Simulation summary

## (101) face of alpha-cristobalite SiO$_2$ carrying 4.9 hydroxyls per square nanometre as single silanols, C atom (in a molecule with no bond to the surface; bonded to 2 H, N and C; one of 2 alike) of intact adsorbed SiMe3(NEt2), coverage 0.61 per nm²
r²SCAN ΔSCF on r²SCAN+rVV10 geometries results
remark: its lab check passed, but had no case like this
C 1s XPS binding energy referred to the vacuum level of the surface before adsorption and calibrated to a single measured peak: 291.08 eV